We ran HSE06 on the argon interstitial in 2H-tungsten disulfide and found that its dNN(Ar–S) at q = 0 is 2.65 Å.